Compound, Symmetry, Theory, Formation energy per atom [eV/atom]
cubic RbTaO3, No. 221, r2SCANh, -2.83
VCoB4, P6/mmm, r2SCAN, -0.38